Simulation summary

orthorhombic NaSiB6 (Cmcm)
functional: r²SCAN+rVV10
formation energy per atom: -0.04 eV per atom